Simulation summary

We ran scalar-relativistic LDA on a single gas-phase pair of neutral Mg and P atoms (lowest state found, head-on (180° c.m. scattering), c.m. energies) (remark: not checked against measurements) and found that its classical turning point at 1000 eV is 0.3758 Å and its classical turning point at 3000 eV is 0.2306 Å.